Simulation summary

Ag3 Ba1 Si1 (space group P4/nmm) by r2SCAN -> volume 23.2 Å3/atom
Sc6CoIn2 (space group P-62m) by r2SCAN -> CIELAB lightness L* 73, a* coordinate in CIELAB color space 5, CIELAB yellow-blue coordinate b* 0.00, metric chroma C*_ab 5
Ca1 Mn2 O4 (space group I4₁/a) by r²SCAN+U -> N_v at 300 K 8.5e+19 per cm³, VB1–VB2 splitting in the spin channel of the VBM 0.06 eV, energy separation between the spin-up and spin-down valence-band maxima 1.03 eV
As1 Ba1 Ge1 (space group P6̄m2) by r²SCAN+rVV10 -> volume 28.6 Å3/atom